Computed values

crystal  symmetry  functional  mean Pd-site bond distance (CN = 4) [angstrom]
As<sub>2</sub>BaPd<sub>2</sub>  C2/m, no. 12  PBE  2.595